First-principles data

amorphous InZnO_x (In/Zn = 2/1), Zn atom (bonded to 3 O and 1 H; to 4 O without the defect; 1.75 Å from the defect) at interstitial H (charge -1; as H on metal; nearest metals Zn at 1.6 Å, Zn at 1.8 Å, Zn at 2.9 Å, In at 2.9 Å and In at 3.1 Å)
functional: HSE06 on r2SCAN geometries
remark: such values missed their lab check; a learned potential made the glass; usually not the lowest form at this charge
quadrupole coupling C_Q of ⁶⁷Zn: -13.9 MHz